Simulation summary

Compound & Case & Method & Remark & Result \\
\hline
the reaction CH3C(C)OH* → CH3C(C)O* + H* on Ir(111) & - & RPBE//rev-vdW-DF2 & not checked against measurements & surface reaction energy ΔE, each adsorbate in its own cell 0.08 eV \\
OH-terminated amorphous HfO$_2$ (6.7 OH nm⁻²) & reaction [C5H7O2]* + Hf(MeCp)2Me(OMe) → Me* + [C5H7O2]Hf(MeCp)2(OMe)* (Hf(MeCp)2Me(OMe) = methoxo(methyl)bis(methylcyclopentadienyl)hafnium) at a full inhibitor layer of acetylacetone (enol) (bound by Hacac + OH* → C5H7O2* + H2O; 3.3 per nm²), supercell area of 1.19 nm² & ωB97M-V//r²SCAN+rVV10 & not checked against measurements; a product has no bond to the surface, and might desorb; one patch of a glass that a learned potential made & reaction energy with the products still adsorbed, referenced to the separated reactants -0.14 eV \\
wz-CoO(0001) with 5.7 bridging OH nm⁻², as a model of the native oxide on cobalt & reaction Hf(OiPr)4 → Hf(OiPr)3* + OiPr* (Hf(OiPr)4 = tetraisopropoxohafnium), supercell area of 1.40 nm² & optB88-vdW//r²SCAN+rVV10 & not checked against measurements; this method nearly closes the oxide's gap & reaction energy with the products still adsorbed, referenced to the separated reactants -2.57 eV \\
the reaction CH2C(C)CH* + O* → CH2C(C)C* + OH* on Ru(0001) & - & rev-vdW-DF2 & not checked against measurements & surface reaction energy ΔE, each adsorbate in its own cell 0.93 eV \\
the reaction SiFI* → SiF* + I* on Si-terminated tetragonal MoSi2(112) & - & r²SCAN+rVV10//rev-vdW-DF2 & not checked against measurements; the surface itself rearranges & surface reaction energy ΔE, each adsorbate in its own cell -0.27 eV \\
reaction Ti(CH3)* → Ti* + CH3* on Si-terminated C49-TiSi2(021) (axes a < c < b) & - & optB88-vdW//rev-vdW-DF2 & this method puts whole depositions too far uphill & surface reaction energy ΔE, each adsorbate in its own cell -0.32 eV \\
amorphous Al2O3 with 7.2 OH per nm² & reaction O-H* + Mo(NMe2)4 → O-Mo(NMe2)3* + HNMe2 (Mo(NMe2)4 = tetrakis(dimethylamido)molybdenum) at a full inhibitor layer of bis(dimethylamino)dimethylsilane (bound by SiMe2(NMe2)2 + H* → SiC4H12N* + C2H7N; 1.8 per nm²), less one molecule per cell,, 1.11 nm² cell & HSE06-D3(BJ)//r²SCAN+rVV10 & not checked against measurements; its electronic state is in doubt; one patch of a glass that a learned potential made; the slab has a lower form & reaction energy from the separated reactants to the separated products -0.44 eV \\
clean tetragonal SrTiO$_3$(001) with SrO as the outermost layer & etch step *OH + *OH → *O + H2O(g) (H2O forming from OH and a neighbouring OH; once the site has reacted with 2 HF), cell area 1.21 nm² & r²SCAN+rVV10 & not checked against measurements; the initial surface may have a lower form & net reaction energy after product desorption 2.00 eV; ΔE$_r$ for forming the adsorbed products, before they desorb 0.88 eV \\
scission of surface-bound CH$_3$NH into surface-bound CH$_3$ and NH on the Co/Si termination of CoSi$_2$(110) & - & r²SCAN+rVV10//rev-vdW-DF2 & not checked against measurements & surface reaction energy ΔE, each adsorbate in its own cell -0.33 eV \\
reaction Ti(N(CH3)2)2(Cp)* → Ti(N(CH3)2)(Cp)* + N(CH3)2* on Al-terminated γ-TiAl(110) & - & optB88-vdW//rev-vdW-DF2 & this method puts whole depositions too far uphill & surface reaction energy ΔE, each adsorbate in its own cell -0.28 eV \\
dissociation of MoO$_2$(NH$_3$)Br$_2$* into MoO$_2$Br$_2$* and NH$_3$* on Mo/N-terminated β-Mo$_2$N(001) & - & r²SCAN+rVV10//rev-vdW-DF2 & this method puts whole depositions too far uphill; the program warned about an electronic state & surface reaction energy ΔE, each adsorbate in its own cell -0.11 eV \\
conversion of cyclo[CH$_2$CH$_2$CH$_2$CH$_2$CH$_2$CH$_2$CH$_2$CH$_2$]* to cyclo[CH$_2$CH$_2$CH$_2$CH$_2$CH$_2$CH$_2$CH$_2$CH]* + H* over PtSi(011) (Si-terminated, axes chosen so that b < a < c) & - & rev-vdW-DF2 & not checked against measurements & surface reaction energy ΔE, each adsorbate in its own cell -0.99 eV \\
pristine W(110) & reaction Mo(CO)6 → Mo(CO)5* + CO* at a full inhibitor layer of N,N-dimethylaniline (bound by PhNMe2 → C8H10N* + ½ H2; 2.0 per nm²), less one molecule per cell,, supercell area of 1.48 nm² & r²SCAN+rVV10 & not checked against measurements; other bonds change too & reaction energy with the products still adsorbed, referenced to the separated reactants -5.46 eV \\
monoclinic ZrO$_2$($\bar{1}$11), hydroxylated (4.5 bridging OH per nm²) & reaction C2H3O2* + H2O → AcOH + OH* at a full inhibitor layer of acetic acid (bound by AcOH + OH* → C2H3O2* + H2O; 4.5 per nm²), supercell area of 1.33 nm² & rev-vdW-DF2//r²SCAN+rVV10 & r2SCAN+rVV10 missed its lab check on layers' densities and losses & reaction energy with the products still adsorbed, referenced to the separated reactants 0.17 eV; reaction energy from the separated reactants to the separated products 1.02 eV; desorption energy of the gaseous by-product 0.86 eV \\
pristine Mo(110) & reaction [C2H5O]* + Mo(cht)(CO)3 → [C2H5O]Mo(cht)(CO)2* + CO (Mo(cht)(CO)3 = tricarbonyl(cycloheptatriene)molybdenum) at a full inhibitor layer of ethanol (bound by EtOH → C2H5O* + ½ H2; 5.9 per nm²), less one molecule per cell,, supercell area of 1.54 nm² & optB88-vdW//r²SCAN+rVV10 & not checked against measurements; the reference layer relaxed to a lower form; the separated products may be too high & reaction energy from the separated reactants to the separated products 1.08 eV \\
N–O bond cleavage in adsorbed NO, leaving N* and O*, on θ-CuAl$_2$(001) with Al termination & - & RPBE//rev-vdW-DF2 & not checked against measurements & surface reaction energy ΔE, each adsorbate in its own cell -3.51 eV \\
clean TiN(100) surface & reaction SiMe3(OMe) → C4H11OSi* + H* (by C-H scission, on the surface's metal atoms; SiMe3(OMe) = methoxytrimethylsilane), supercell area of 1.16 nm² & RPBE//r²SCAN+rVV10 & not checked against measurements & reaction energy with the products still adsorbed, referenced to the separated reactants 0.97 eV \\
reaction Ta(N(CH3)2)(NH3)* → Ta(N(CH3)2)* + NH3* on N-terminated ε-TaN(10-11) & - & rev-vdW-DF2 & this method puts whole depositions too far uphill & surface reaction energy ΔE, each adsorbate in its own cell -0.31 eV \\
otherwise H-covered Si(001)-2×1 & reaction SiH2CH3* + H* → SiH2* + CH4(g) (elimination from an adsorbed fragment; the group's CH3 leaves with the other site's H) at the two atoms of one dimer (Si-SiH2CH3 and Si-H), 2.36 nm² cell & ωB97M-V//r²SCAN+rVV10 & not checked against measurements & reaction energy including product desorption, at the best site found 1.29 eV \\
the reaction TiBr3* → TiBr2* + Br* on Al-terminated Al3Ti(110) & - & optB88-vdW//rev-vdW-DF2 & this method puts whole depositions too far uphill; the program warned about an electronic state & surface reaction energy ΔE, each adsorbate in its own cell 0.20 eV \\
Cl-terminated Si$_{0.5}$Ge$_{0.5}$(100)-(2×1) with one Cl per dimer atom & etch step (*Ge)SiCl3 → *GeCl + SiCl2(g) (SiCl2 leaving; once the site has reacted with 2 HCl), Si center with initial d(Si–Cl) = 2.03, 2.03, 2.04 Å and d(Si–Ge) = 2.43 Å, breaking both the 2.03 and 2.43 Å bonds, cell area 1.22 nm² & rev-vdW-DF2//r²SCAN+rVV10 & r2SCAN+rVV10 missed its lab check on desorption; includes the strain of a crowded layer; may include the relief of strain in an etched pit; one random arrangement of the alloy & ΔE$_r$ (final state: separated products) 1.64 eV; desorption energy of the gas-phase product 0.40 eV \\
CH$_3$CHCH$_2$(ads) → CH$_3$CHCH(ads) + H(ads) on Ni-terminated δ-Ni$_2$Si(100) (axes b < a < c) & - & r²SCAN+rVV10//rev-vdW-DF2 & not checked against measurements & surface reaction energy ΔE, each adsorbate in its own cell 0.42 eV \\
OH-terminated amorphous Ta$_2$O$_5$ (4.7 OH nm⁻²) & reaction O-H* + MoOCl4 → O-MoCl4(OH)*, supercell area of 1.27 nm² & HSE06-D3(BJ)//r²SCAN+rVV10 & not checked against measurements; one patch of a glass that a learned potential made; the slab has a lower form & reaction energy with the products still adsorbed, referenced to the separated reactants -1.10 eV \\
loss of one F atom from adsorbed CF$_2$C(O)CC(CF$_3$)O to the Cu(111) surface, leaving CF$_3$C(O)CC(CF)O* and F* & - & r²SCAN+rVV10//rev-vdW-DF2 & not checked against measurements & surface reaction energy ΔE, each adsorbate in its own cell -0.21 eV \\